{"formula": "Mo1 Pd7", "sg": "I4/mmm", "case": "-2.25% (100) biaxial strain, out-of-plane dimension fixed", "xc": "MEAM (force field)", "strain energy per atom [meV per atom]": 22.45, "direction-averaged in-plane stress σ_ip (positive for tension) [GPa]": -11.58}
{"formula": "Cu7 O12 Sc1", "sg": "Im-3", "case": "+3% (110) biaxial strain", "xc": "SevenNet-l3i5 (machine-learned potential)", "strain energy per atom [meV per atom]": 12.31, "direction-averaged in-plane stress σ_ip (positive for tension) [GPa]": 6.584}
{"formula": "Ag1 Cu2 O10 S2", "sg": "C2/m", "case": "-2% axial strain in the [010] direction", "xc": "PBEsol", "strain energy per atom [meV per atom]": 1.231, "uniaxial tensile stress (negative in compression) [GPa]": -1.192}
{"formula": "Sc2C", "sg": "P-3m1", "case": "-0.75% biaxial strain in the (0001) plane", "xc": "CHGNet 0.3.0 (machine-learned potential)", "strain energy per atom [meV per atom]": 1.067, "direction-averaged in-plane stress σ_ip (positive for tension) [GPa]": -1.136}
{"formula": "As1 Ca1 Mg1 P1 Sr1", "sg": "Cmc2_1", "case": "+1.2% (100) biaxial strain", "xc": "PET-OMAD-S+D3(BJ) (machine-learned potential)", "strain energy per atom [meV per atom]": 1.670, "direction-averaged in-plane stress σ_ip (positive for tension) [GPa]": 0.903}
{"formula": "Zn5HgSe3Te3", "sg": "P3m1", "case": "+6.75% shear strain between [11-20] and [1-100]", "xc": "PBEsol", "strain energy per atom [meV per atom]": 8.076, "shearing stress (τ) [GPa]": 1.461}
{"formula": "As1 K3 P2", "sg": "C2/c", "case": "-0.8% axial strain in the [100] direction", "xc": "PET-MAD-S 1.6 (machine-learned potential)", "strain energy per atom [meV per atom]": 0.097, "uniaxial tensile stress (negative in compression) [GPa]": -0.118}
{"formula": "Cd1 F6 Hf1", "sg": "P4/mmm", "case": "-1.5% (001) biaxial strain", "xc": "LDA", "strain energy per atom [meV per atom]": 7.541, "direction-averaged in-plane stress σ_ip (positive for tension) [GPa]": -4.366}
{"formula": "Sb2InSn", "sg": "P4/mmm", "case": "-2% biaxial strain in the (001) plane", "xc": "r2SCAN-L", "remark": "doubtful", "strain energy per atom [meV per atom]": 11.85}
{"formula": "chloranil (C6Cl4O2)", "case": "+4.5% (001) biaxial strain", "xc": "r2SCAN+D3(BJ)", "strain energy per atom [meV per atom]": 2.342, "direction-averaged in-plane stress σ_ip (positive for tension) [GPa]": 0.429}
{"formula": "NiCo4Ge2", "sg": "R-3m", "case": "-0.75% biaxial strain in the (0001) plane", "xc": "SevenNet-l3i5 (machine-learned potential)", "strain energy per atom [meV per atom]": 1.507, "direction-averaged in-plane stress σ_ip (positive for tension) [GPa]": -2.620}
{"formula": "Na1 S2 Sc1", "sg": "R-3m", "case": "-3% axial strain in the [11-20] direction", "xc": "SevenNet-0+D3(BJ) (machine-learned potential)", "strain energy per atom [meV per atom]": 4.878, "uniaxial tensile stress (negative in compression) [GPa]": -2.717}
{"formula": "Mo4Rh8Co3Ni", "sg": "Cm", "case": "+1% biaxial strain in the (010) plane", "xc": "r2SCAN", "remark": "doubtful", "strain energy per atom [meV per atom]": 4.070, "direction-averaged in-plane stress σ_ip (positive for tension) [GPa]": 4.767}
{"formula": "Ag4 Mg2 Sr1", "sg": "I4/mmm", "case": "+2% axial strain in the [110] direction", "xc": "r2SCAN", "strain energy per atom [meV per atom]": 1.851, "uniaxial tensile stress (negative in compression) [GPa]": 1.389}
{"formula": "Ca4 Ge1 S3 Te2", "sg": "C2", "case": "-0.8% axial strain in the [100] direction", "xc": "r2SCAN", "strain energy per atom [meV per atom]": 0.489, "uniaxial tensile stress (negative in compression) [GPa]": -0.644}
{"formula": "AgCu2Al", "sg": "Pm", "case": "+1.2% uniaxial strain along [010]", "xc": "PBEsol", "remark": "doubtful", "strain energy per atom [meV per atom]": 0.485}
{"formula": "modified spinel Mg2SiO4", "case": "+3.6% (001) biaxial strain, out-of-plane dimension fixed", "xc": "PET-OMAD-S (machine-learned potential)", "strain energy per atom [meV per atom]": 28.69, "direction-averaged in-plane stress σ_ip (positive for tension) [GPa]": 11.95}
{"formula": "Pd1 Pt7", "sg": "Fm-3m", "case": "+1.5% (001) biaxial strain", "xc": "GFN1-xTB (tight binding)", "strain energy per atom [meV per atom]": 0.831, "direction-averaged in-plane stress σ_ip (positive for tension) [GPa]": 0.580}
{"formula": "MgCdGe", "sg": "F-43m", "case": "+0.75% uniaxial strain along [111]", "xc": "PBEsol", "strain energy per atom [meV per atom]": 0.084, "uniaxial tensile stress (negative in compression) [GPa]": 0.306}
{"formula": "WMo5N3", "sg": "P3m1", "case": "+3% biaxial strain in the (0001) plane, other dimensions held", "xc": "PET-MAD-S 1.6 (machine-learned potential)", "strain energy per atom [meV per atom]": 37.15, "direction-averaged in-plane stress σ_ip (positive for tension) [GPa]": 16.03}
{"formula": "Se1 Sn1 Te1", "case": "atomically thin sheet, biaxially strained in plane by +3%", "xc": "LDA", "strain energy per atom [meV per atom]": 10.31, "average in-plane stress σ_2D (+ tensile, − compressive) [N/m]": 2.780}
{"formula": "N-Nb2O5", "sg": "C2/m", "case": "+2% (001) biaxial strain, out-of-plane dimension fixed", "xc": "r2SCAN", "strain energy per atom [meV per atom]": 15.04, "direction-averaged in-plane stress σ_ip (positive for tension) [GPa]": 8.092}
{"formula": "Mo3 Ni2 W3", "sg": "P4mm", "case": "applied [001]–[110] shear of +3%", "xc": "MACE-MPA-0 (machine-learned potential)", "strain energy per atom [meV per atom]": 3.854, "shearing stress (τ) [GPa]": 2.833}
{"formula": "Pd1 Te5", "sg": "C2/m", "case": "+2% (001) biaxial strain", "xc": "PET-OMat-S (machine-learned potential)", "strain energy per atom [meV per atom]": 2.754, "direction-averaged in-plane stress σ_ip (positive for tension) [GPa]": 0.662}
{"formula": "Cl6 Cu1 In1 Ti1", "sg": "P312", "case": "+1.5% (0001) biaxial strain, out-of-plane dimension fixed", "xc": "PBEsol", "strain energy per atom [meV per atom]": 1.807, "direction-averaged in-plane stress σ_ip (positive for tension) [GPa]": 0.916}
{"formula": "Ca3 N1 Sb2 Sc1", "sg": "Immm", "case": "+0.5% axial strain in the [010] direction", "xc": "MACE-MPA-0 (machine-learned potential)", "strain energy per atom [meV per atom]": 0.177, "uniaxial tensile stress (negative in compression) [GPa]": 0.459}
{"formula": "Pb1 Sn1 Te2", "sg": "P4/mmm", "case": "-2.25% (001) biaxial strain", "xc": "PET-MAD-S 1.6 (machine-learned potential)", "strain energy per atom [meV per atom]": 12.38, "direction-averaged in-plane stress σ_ip (positive for tension) [GPa]": -2.796}
{"formula": "Pb3SnSe3Te", "sg": "Amm2", "case": "-1% biaxial strain in the (001) plane", "xc": "WC", "strain energy per atom [meV per atom]": 1.930, "direction-averaged in-plane stress σ_ip (positive for tension) [GPa]": -1.050}
{"formula": "Au1 C2 Ge1 Hf4", "sg": "P-6m2", "case": "-1.5% (0001) biaxial strain", "xc": "PET-OMat-S (machine-learned potential)", "strain energy per atom [meV per atom]": 6.152, "direction-averaged in-plane stress σ_ip (positive for tension) [GPa]": -4.118}
{"formula": "As3 Ga1 In3 P1", "sg": "Cm", "case": "+2% (001) biaxial strain", "xc": "PBEsol", "strain energy per atom [meV per atom]": 5.921, "direction-averaged in-plane stress σ_ip (positive for tension) [GPa]": 1.916}
{"formula": "Al1 As2 Ga3 P2", "sg": "Fmm2", "case": "+1.5% (100) biaxial strain", "xc": "PBEsol", "strain energy per atom [meV per atom]": 4.539, "direction-averaged in-plane stress σ_ip (positive for tension) [GPa]": 2.416}
{"formula": "Hg3 S1 Se2", "sg": "P3m1", "case": "+1% axial strain in the [0001] direction", "xc": "r2SCAN", "strain energy per atom [meV per atom]": 0.527, "uniaxial tensile stress (negative in compression) [GPa]": 0.603}